DFT results

Task: estimate the MACE-MPA-0 (machine-learned potential) result for cubic Al4 P1 Sb3 (No. 215).
Answer: volume per atom 27.2 Å3/atom

Task: estimate the MACE-MPA-0+D3(BJ) (machine-learned potential) result for trigonal Ga4 S1 Se1 Te2 (No. 156).
Answer: bulk elastic modulus 31 GPa